Calculated properties

PET-OMat-S+D3(BJ) (machine-learned potential) predicts that the point defect P<sub>S</sub> (site 1 of 2) in triclinic GaSH [P1] (1 in 8) has a ΔE<sub>sub</sub> of 1.75 eV. DFT-HSE06 predicts that the point defect Sn<sub>As</sub> in monoclinic In<sub>5</sub>N<sub>2</sub>PAs<sub>2</sub> [Cm] (1 in 6) has a ΔE<sub>sub</sub> of 1.82 eV. DFT-r2SCAN gives the point defect Zn<sub>Si</sub> (9-fold site) in rhombohedral Rh<sub>3</sub>ScSi<sub>7</sub> [R-3c] (1 in 28) a ΔE<sub>sub</sub> of 0.14 eV. PET-OMat-S (machine-learned potential) predicts that the point defect Zr<sub>Hf</sub> in rhombohedral RhV<sub>3</sub>Hf<sub>2</sub> [R-3m] (1 in 8) has a ΔE<sub>sub</sub> of 0.09 eV. DFT-PBEsol gives the point defect Al<sub>Ni</sub> in tetragonal NiRu<sub>2</sub>B<sub>2</sub> [P4/mbm] (1 in 8) a ΔE<sub>sub</sub> of -0.14 eV. r²SCAN+D3(BJ)-ATM gives the point defect Nb<sub>Si</sub> (6-fold site) in hexagonal BaSi<sub>4</sub>O<sub>9</sub> [P-6c2] (1 in 8) a ΔE<sub>sub</sub> of 1.31 eV. DFT-r2SCAN predicts that the point defect In<sub>Si</sub> (next to 9 Si, 4 Ti and 1 W) in orthorhombic WTi<sub>3</sub>Si<sub>8</sub> [C222] (1 in 16) has a ΔE<sub>sub</sub> of 1.63 eV. MACE-MPA-0 (machine-learned potential) predicts that the point defect P<sub>C</sub> (site 2 of 2) in cubic Si<sub>8</sub>C<sub>7</sub>Ge [F-43m] (1 in 28) has a ΔE<sub>sub</sub> of 0.99 eV. WC predicts that the point defect P<sub>C</sub> (site 1 of 2) in monoclinic Ti<sub>5</sub>ZrC<sub>6</sub> [C2/m] (1 in 18) (remark: doubtful: it includes the strain energy of another functional's geometry) has a ΔE<sub>sub</sub> of 0.69 eV. SevenNet-l3i5 (machine-learned potential) gives the point defect Cl<sub>S</sub> in monoclinic Sn<sub>3</sub>TiS<sub>4</sub>Te<sub>4</sub> [C2/m] (1 in 12) a ΔE<sub>sub</sub> of -1.26 eV. DFT-r2SCAN gives Ag substituting for Mo in cubic perovskite BaMoO3 [Pm-3m] (1 in 8) (remark: doubtful) a ΔE<sub>sub</sub> of 3.88 eV. DFT-HSE06 predicts that the point defect Mn<sub>Pd</sub> in MoSi2-type PdTi<sub>2</sub> (1 in 9) (remark: doubtful) has a ΔE<sub>sub</sub> of 2.69 eV.